Relaxed structures from a DFT study of interstitial Ag at the Zn core of the 30° Shockley partial in ZnS (F-43m)

They can include metastable forms and reference structures, such as a clean host or a free molecule. Learned potentials proposed many of the starting structures, and made any amorphous part.

The defect in the perfect supercell (AgS288Zn288, charge +3), relaxed in r2SCAN:
577
Lattice="19.8046 -18.672 0 19.8046 18.672 0 0 0 15.2456" pbc="T T T"
S 19.812 -16.334 0.001
Zn 22.015 -15.557 0.002
S 15.405 -13.214 0.001
S 22.005 -13.223 0
Zn 17.608 -12.439 0.002
Zn 24.206 -12.45 0.001
S 11.001 -10.105 0.001
S 17.602 -10.108 0.001
S 24.201 -10.115 0
Zn 13.201 -9.329 0.001
Zn 19.802 -9.334 0.001
Zn 26.4 -9.345 0.002
S 13.201 -6.997 0
S 19.8 -7 0
S 26.396 -7.008 0
Zn 28.594 -6.25 0.008
Zn 8.802 -6.22 0.001
Zn 15.401 -6.222 0.001
Zn 21.999 -6.225 0.001
S 8.802 -3.886 0
S 15.401 -3.889 0
S 21.997 -3.89 0
S 28.575 -3.904 0.002
S 35.23 -3.907 0.023
Zn 4.406 -3.111 0.001
Zn 11.002 -3.111 0.001
Zn 17.599 -3.113 0
Zn 24.192 -3.113 0.002
S 4.406 -0.776 0.001
S 11.002 -0.777 0
S 17.6 -0.779 -0.001
S 24.192 -0.779 0.001
S 37.443 -0.781 0.02
Zn 0.037 0.005 0.011
Zn 6.607 0 0.001
Zn 13.202 -0.002 0
Zn 19.797 0 -0.001
Zn 26.379 0.011 0.008
S 6.603 2.334 0
S 13.203 2.332 0
S 19.803 2.333 -0.001
S 26.4 2.339 0
S 33.009 2.369 0.003
Zn 8.804 3.107 0.001
Zn 15.404 3.106 0
Zn 22 3.114 0
Zn 28.588 3.134 0.008
Zn 35.226 3.132 0.007
S 8.801 5.442 0
S 15.406 5.439 0
S 22.005 5.447 -0.001
S 28.603 5.46 0.001
Zn 11.003 6.21 0.001
Zn 17.605 6.218 0
Zn 24.202 6.228 0
Zn 30.803 6.238 0.003
S 11.002 8.547 0.001
S 17.607 8.553 0
S 24.206 8.561 0
Zn 13.211 9.294 0.011
Zn 19.807 9.332 0
Zn 26.404 9.343 0
S 13.218 11.635 0.021
S 19.809 11.668 0.001
S 26.406 11.675 0
Zn 15.419 12.419 0.006
Zn 22.01 12.447 0.001
S 22.01 14.782 0.001
Zn 17.632 15.553 0.005
Zn 30.755 -3.183 0.083
S 30.736 -0.728 0.117
Zn 33.055 0.071 0.084
Zn 18.713 -15.555 1.908
S 18.704 -13.223 1.906
S 25.306 -13.225 1.906
Zn 14.303 -12.438 1.909
Zn 20.905 -12.447 1.907
S 14.301 -10.108 1.907
S 20.901 -10.113 1.906
S 27.505 -10.116 1.906
Zn 9.9 -9.328 1.907
Zn 16.501 -9.332 1.907
Zn 23.101 -9.338 1.907
S 9.901 -6.996 1.906
S 16.5 -6.999 1.906
S 23.099 -7.003 1.906
S 29.705 -7.009 1.908
Zn 31.907 -6.252 1.917
Zn 12.101 -6.22 1.907
Zn 18.7 -6.224 1.906
Zn 25.297 -6.229 1.908
S 5.504 -3.887 1.906
S 12.101 -3.887 1.906
S 18.699 -3.89 1.905
S 25.293 -3.892 1.907
S 31.92 -3.906 1.928
Zn 7.704 -3.11 1.906
Zn 14.301 -3.112 1.906
Zn 20.897 -3.113 1.906
Zn 27.485 -3.116 1.921
Zn 34.12 -3.123 1.92
S 1.117 -0.78 1.915
S 7.704 -0.776 1.906
S 14.301 -0.778 1.905
S 20.896 -0.779 1.905
S 27.469 -0.779 1.919
S 34.127 -0.787 1.929
Zn 3.316 0.002 1.91
Zn 9.904 -0.001 1.906
Zn 16.5 -0.003 1.905
Zn 23.09 0.003 1.907
Zn 36.332 0.008 1.917
S 3.305 2.336 1.907
S 9.903 2.333 1.906
S 16.504 2.331 1.905
S 23.101 2.336 1.905
S 36.312 2.337 1.908
S 29.695 2.369 1.919
Zn 5.506 3.112 1.907
Zn 12.104 3.106 1.906
Zn 18.702 3.11 1.905
Zn 25.296 3.12 1.909
Zn 31.903 3.134 1.923
S 12.104 5.441 1.907
S 18.706 5.443 1.905
S 25.303 5.451 1.905
S 31.904 5.459 1.909
Zn 7.702 6.22 1.906
Zn 14.307 6.207 1.909
Zn 20.904 6.223 1.905
Zn 27.499 6.237 1.907
S 14.312 8.542 1.915
S 20.907 8.557 1.905
S 27.504 8.568 1.906
Zn 9.901 9.323 1.907
Zn 16.511 9.322 1.909
Zn 23.106 9.337 1.905
S 16.513 11.659 1.912
S 23.108 11.671 1.906
Zn 18.714 12.44 1.909
Zn 25.307 12.451 1.906
S 18.715 14.777 1.912
Zn 20.917 15.557 1.909
Zn 29.615 0.065 2.046
S 19.807 -16.337 3.812
Zn 22.009 -15.559 3.812
S 15.402 -13.223 3.812
S 22.005 -13.225 3.811
Zn 17.604 -12.445 3.812
Zn 24.205 -12.449 3.812
S 11 -10.105 3.813
S 17.601 -10.113 3.812
S 24.203 -10.114 3.811
Zn 13.201 -9.33 3.813
Zn 19.801 -9.336 3.812
Zn 26.404 -9.34 3.812
S 13.201 -6.998 3.812
S 19.8 -7.002 3.811
S 26.403 -7.003 3.811
Zn 8.802 -6.219 3.812
Zn 15.4 -6.222 3.812
Zn 21.998 -6.226 3.812
Zn 28.601 -6.232 3.815
S 8.803 -3.886 3.811
S 15.4 -3.889 3.811
S 21.996 -3.891 3.811
S 28.603 -3.893 3.813
S 35.218 -3.898 3.816
Zn 4.407 -3.111 3.813
Zn 11.003 -3.11 3.812
Zn 17.599 -3.113 3.811
Zn 24.192 -3.114 3.814
Zn 30.798 -3.12 3.826
S 4.409 -0.777 3.814
S 11.003 -0.777 3.811
S 17.599 -0.78 3.81
S 24.184 -0.779 3.815
S 30.81 -0.781 3.833
S 37.419 -0.781 3.816
Zn 0.012 0.001 3.815
Zn 6.609 0.001 3.813
Zn 13.203 -0.002 3.812
Zn 19.795 -0.001 3.81
Zn 26.37 0.009 3.828
Zn 33.01 0.009 3.827
S 6.604 2.336 3.812
S 13.204 2.332 3.811
S 19.802 2.333 3.81
S 26.397 2.341 3.814
S 33.007 2.337 3.813
Zn 8.805 3.111 3.812
Zn 15.405 3.104 3.812
Zn 21.998 3.114 3.81
Zn 28.586 3.143 3.828
Zn 35.211 3.118 3.815
S 8.803 5.446 3.811
S 15.408 5.438 3.813
S 22.004 5.447 3.81
S 28.6 5.467 3.816
Zn 11.004 6.218 3.812
Zn 17.607 6.217 3.812
Zn 24.201 6.229 3.811
Zn 30.803 6.238 3.816
S 11.004 8.554 3.812
S 17.611 8.551 3.813
S 24.206 8.562 3.811
Zn 13.206 9.322 3.815
Zn 19.809 9.331 3.812
Zn 26.403 9.345 3.811
S 13.21 11.66 3.816
S 19.811 11.666 3.813
S 26.406 11.677 3.811
Zn 15.411 12.436 3.815
Zn 22.011 12.446 3.813
S 22.013 14.781 3.814
Zn 17.616 15.556 3.815
Zn 18.708 -15.558 5.717
S 18.703 -13.225 5.717
S 25.306 -13.225 5.717
Zn 14.301 -12.443 5.718
Zn 20.904 -12.448 5.717
S 14.3 -10.111 5.717
S 20.902 -10.113 5.717
S 27.506 -10.115 5.717
Zn 9.899 -9.326 5.718
Zn 16.5 -9.335 5.718
Zn 23.102 -9.338 5.717
S 9.901 -6.994 5.718
S 16.5 -7.001 5.717
S 23.101 -7.002 5.716
S 29.707 -7.005 5.717
Zn 12.101 -6.22 5.718
Zn 18.699 -6.225 5.717
Zn 25.3 -6.227 5.717
Zn 31.908 -6.236 5.718
S 5.505 -3.887 5.718
S 12.101 -3.887 5.717
S 18.698 -3.891 5.717
S 25.3 -3.89 5.716
S 31.913 -3.897 5.716
Zn 7.705 -3.11 5.718
Zn 14.301 -3.112 5.717
Zn 20.895 -3.114 5.717
Zn 27.494 -3.111 5.716
Zn 34.114 -3.118 5.717
S 1.109 -0.779 5.717
S 7.707 -0.776 5.717
S 14.302 -0.779 5.717
S 20.89 -0.779 5.717
S 27.495 -0.775 5.716
S 34.115 -0.782 5.717
Zn 3.309 0.001 5.718
Zn 9.906 0.001 5.718
Zn 16.5 -0.004 5.717
Zn 23.082 0.004 5.717
Zn 29.689 0.011 5.718
Zn 36.318 0.002 5.718
S 3.303 2.336 5.717
S 9.904 2.335 5.717
S 16.505 2.329 5.716
S 23.097 2.337 5.717
S 29.7 2.343 5.717
S 36.31 2.334 5.717
Zn 5.504 3.112 5.717
Zn 12.105 3.109 5.717
Zn 18.703 3.108 5.717
Zn 25.291 3.122 5.717
Zn 31.901 3.122 5.717
S 12.105 5.443 5.716
S 18.707 5.442 5.717
S 25.301 5.454 5.717
S 31.904 5.451 5.717
Zn 7.702 6.221 5.717
Zn 14.306 6.214 5.717
Zn 20.905 6.222 5.717
Zn 27.495 6.244 5.718
S 14.309 8.55 5.717
S 20.909 8.556 5.717
S 27.503 8.573 5.718
Zn 9.902 9.329 5.717
Zn 16.509 9.326 5.717
Zn 23.107 9.336 5.718
S 16.512 11.663 5.717
S 23.11 11.671 5.718
Zn 18.712 12.442 5.718
Zn 25.308 12.451 5.718
S 18.713 14.778 5.717
Zn 20.914 15.558 5.718
S 19.807 -16.337 7.622
Zn 22.009 -15.559 7.622
S 15.402 -13.223 7.622
S 22.005 -13.225 7.622
Zn 17.604 -12.445 7.622
Zn 24.205 -12.449 7.622
S 11 -10.105 7.622
S 17.601 -10.113 7.622
S 24.203 -10.114 7.622
Zn 13.201 -9.33 7.622
Zn 19.801 -9.336 7.622
Zn 26.404 -9.34 7.622
S 13.201 -6.998 7.623
S 19.8 -7.002 7.622
S 26.403 -7.003 7.622
Zn 8.802 -6.219 7.624
Zn 15.4 -6.223 7.623
Zn 21.998 -6.226 7.622
Zn 28.601 -6.232 7.619
S 8.803 -3.886 7.624
S 15.4 -3.889 7.623
S 21.996 -3.891 7.621
S 28.602 -3.893 7.62
S 35.218 -3.898 7.618
Zn 4.407 -3.111 7.623
Zn 11.003 -3.11 7.624
Zn 17.599 -3.113 7.623
Zn 24.192 -3.114 7.619
Zn 30.798 -3.119 7.607
S 4.409 -0.777 7.621
S 11.003 -0.777 7.623
S 17.599 -0.78 7.623
S 24.184 -0.779 7.619
S 30.81 -0.781 7.602
S 37.42 -0.781 7.618
Zn 0.012 0.001 7.62
Zn 6.608 0.001 7.622
Zn 13.203 -0.002 7.623
Zn 19.795 0 7.624
Zn 26.371 0.008 7.607
Zn 33.01 0.009 7.608
S 6.604 2.336 7.622
S 13.204 2.332 7.622
S 19.802 2.333 7.623
S 26.397 2.341 7.619
S 33.007 2.337 7.62
Zn 8.805 3.111 7.622
Zn 15.405 3.104 7.622
Zn 21.998 3.114 7.624
Zn 28.586 3.142 7.607
Zn 35.211 3.118 7.62
S 8.803 5.446 7.622
S 15.408 5.438 7.62
S 22.004 5.447 7.624
S 28.6 5.467 7.62
Zn 11.004 6.218 7.622
Zn 17.607 6.217 7.622
Zn 24.201 6.229 7.624
Zn 30.803 6.237 7.62
S 11.004 8.554 7.622
S 17.61 8.551 7.621
S 24.206 8.562 7.624
Zn 13.206 9.322 7.619
Zn 19.809 9.331 7.623
Zn 26.403 9.345 7.625
S 13.21 11.659 7.618
S 19.811 11.666 7.622
S 26.406 11.677 7.624
Zn 15.411 12.436 7.62
Zn 22.011 12.446 7.623
S 22.012 14.781 7.621
Zn 17.616 15.556 7.62
Zn 29.617 0.064 9.393
Zn 18.713 -15.556 9.527
S 18.704 -13.223 9.528
S 25.306 -13.225 9.527
Zn 14.303 -12.438 9.526
Zn 20.905 -12.447 9.528
S 14.301 -10.108 9.528
S 20.901 -10.113 9.528
S 27.505 -10.116 9.527
Zn 9.9 -9.328 9.529
Zn 16.502 -9.332 9.528
Zn 23.101 -9.338 9.527
S 9.901 -6.996 9.529
S 16.501 -6.999 9.528
S 23.099 -7.003 9.527
S 29.705 -7.009 9.526
Zn 31.907 -6.252 9.518
Zn 12.101 -6.22 9.529
Zn 18.7 -6.224 9.528
Zn 25.297 -6.229 9.525
S 5.503 -3.887 9.529
S 12.101 -3.887 9.529
S 18.699 -3.89 9.528
S 25.293 -3.893 9.525
S 31.92 -3.907 9.505
Zn 7.704 -3.11 9.53
Zn 14.301 -3.112 9.529
Zn 20.897 -3.113 9.527
Zn 27.485 -3.117 9.512
Zn 34.119 -3.123 9.514
S 1.116 -0.78 9.52
S 7.704 -0.776 9.528
S 14.301 -0.778 9.529
S 20.896 -0.779 9.528
S 27.47 -0.779 9.514
S 34.127 -0.787 9.504
Zn 3.315 0.002 9.526
Zn 9.904 -0.001 9.529
Zn 16.5 -0.002 9.529
Zn 23.09 0.003 9.527
Zn 36.332 0.008 9.518
S 3.305 2.336 9.527
S 9.903 2.333 9.527
S 16.504 2.331 9.528
S 23.101 2.336 9.528
S 36.312 2.337 9.527
S 29.695 2.369 9.515
Zn 5.506 3.112 9.528
Zn 12.104 3.106 9.528
Zn 18.702 3.11 9.529
Zn 25.295 3.12 9.525
Zn 31.904 3.134 9.512
S 12.104 5.441 9.526
S 18.706 5.444 9.528
S 25.303 5.451 9.529
S 31.905 5.459 9.526
Zn 7.702 6.22 9.528
Zn 14.307 6.207 9.525
Zn 20.904 6.223 9.529
Zn 27.499 6.237 9.528
S 14.312 8.542 9.519
S 20.907 8.557 9.529
S 27.504 8.568 9.529
Zn 9.901 9.323 9.527
Zn 16.511 9.322 9.526
Zn 23.106 9.337 9.53
S 16.512 11.659 9.523
S 23.108 11.672 9.53
Zn 18.714 12.44 9.527
Zn 25.307 12.451 9.53
S 18.715 14.777 9.523
Zn 20.917 15.557 9.526
S 30.736 -0.73 11.318
S 19.812 -16.334 11.433
Zn 22.014 -15.557 11.433
S 15.405 -13.214 11.433
S 22.005 -13.223 11.433
Zn 17.608 -12.439 11.432
Zn 24.206 -12.45 11.433
S 11.001 -10.105 11.434
S 17.602 -10.108 11.433
S 24.2 -10.115 11.433
Zn 13.201 -9.329 11.434
Zn 19.802 -9.334 11.434
Zn 26.4 -9.346 11.432
S 13.201 -6.997 11.434
S 19.8 -7 11.433
S 26.396 -7.009 11.433
Zn 8.802 -6.22 11.435
Zn 15.401 -6.222 11.434
Zn 21.999 -6.225 11.433
Zn 28.594 -6.25 11.426
S 8.802 -3.886 11.435
S 15.401 -3.889 11.434
S 21.997 -3.89 11.433
S 28.575 -3.905 11.43
S 35.23 -3.907 11.411
Zn 30.756 -3.185 11.353
Zn 4.406 -3.111 11.435
Zn 11.002 -3.111 11.435
Zn 17.599 -3.113 11.434
Zn 24.192 -3.113 11.431
S 4.406 -0.776 11.434
S 11.002 -0.777 11.434
S 17.6 -0.779 11.434
S 24.192 -0.779 11.433
S 37.443 -0.781 11.415
Zn 0.037 0.005 11.424
Zn 6.607 0 11.435
Zn 13.202 -0.002 11.435
Zn 19.797 0 11.434
Zn 26.379 0.011 11.425
Zn 33.059 0.07 11.353
S 6.603 2.334 11.433
S 13.203 2.332 11.433
S 19.803 2.333 11.434
S 26.4 2.339 11.433
S 33.009 2.368 11.431
Zn 8.804 3.108 11.434
Zn 15.404 3.106 11.434
Zn 22 3.114 11.434
Zn 28.587 3.135 11.426
Zn 35.225 3.132 11.427
S 8.801 5.442 11.433
S 15.406 5.44 11.433
S 22.005 5.447 11.435
S 28.603 5.46 11.434
Zn 11.003 6.21 11.433
Zn 17.605 6.218 11.434
Zn 24.202 6.228 11.435
Zn 30.803 6.238 11.432
S 11.002 8.547 11.432
S 17.607 8.553 11.434
S 24.206 8.561 11.435
Zn 13.211 9.295 11.424
Zn 19.807 9.332 11.435
Zn 26.404 9.343 11.435
S 13.217 11.636 11.414
S 19.808 11.668 11.434
S 26.406 11.676 11.435
Zn 15.418 12.419 11.429
Zn 22.009 12.447 11.435
S 22.01 14.782 11.434
Zn 17.632 15.554 11.43
Zn 18.733 -15.536 13.34
S 18.71 -13.21 13.34
S 25.302 -13.229 13.339
Zn 14.305 -12.436 13.34
Zn 20.912 -12.44 13.34
S 14.301 -10.107 13.34
S 20.903 -10.108 13.34
S 27.494 -10.127 13.339
Zn 9.9 -9.328 13.341
Zn 16.502 -9.331 13.34
Zn 23.103 -9.336 13.34
S 9.901 -6.996 13.341
S 16.501 -6.999 13.34
S 23.099 -7.002 13.339
S 29.682 -7.035 13.339
Zn 31.908 -6.421 13.341
Zn 12.101 -6.22 13.341
Zn 18.7 -6.223 13.34
Zn 25.296 -6.231 13.339
S 31.907 -4.05 13.34
S 5.503 -3.887 13.341
S 12.101 -3.887 13.34
S 18.7 -3.889 13.339
S 25.293 -3.893 13.339
Zn 34.205 -3.191 13.34
Zn 7.703 -3.111 13.341
Zn 14.301 -3.112 13.34
Zn 20.897 -3.112 13.339
Zn 27.482 -3.119 13.339
Ag 31.916 -1.57 13.34
S 1.111 -0.777 13.34
S 7.704 -0.776 13.34
S 14.302 -0.778 13.34
S 20.898 -0.778 13.339
S 27.473 -0.784 13.339
S 34.251 -0.728 13.341
Zn 3.312 0.001 13.341
Zn 9.904 -0.001 13.34
Zn 16.5 -0.002 13.34
Zn 23.092 0.003 13.34
Zn 29.608 0.069 13.341
Zn 36.482 0.06 13.341
S 3.303 2.335 13.34
S 9.903 2.333 13.339
S 16.504 2.331 13.339
S 23.102 2.335 13.339
S 29.701 2.367 13.339
S 36.328 2.367 13.34
Zn 5.504 3.109 13.34
Zn 12.104 3.106 13.34
Zn 18.702 3.11 13.34
Zn 25.296 3.12 13.34
Zn 31.905 3.137 13.34
S 12.104 5.44 13.339
S 18.705 5.444 13.34
S 25.304 5.451 13.34
S 31.906 5.46 13.34
Zn 7.698 6.21 13.34
Zn 14.306 6.209 13.34
Zn 20.904 6.223 13.34
Zn 27.5 6.236 13.341
S 14.307 8.545 13.34
S 20.906 8.557 13.34
S 27.505 8.566 13.34
Zn 9.889 9.296 13.34
Zn 16.508 9.322 13.34
Zn 23.106 9.337 13.341
S 16.51 11.662 13.34
S 23.107 11.671 13.34
Zn 18.714 12.44 13.341
Zn 25.307 12.451 13.341
S 18.712 14.779 13.34
Zn 20.917 15.559 13.341
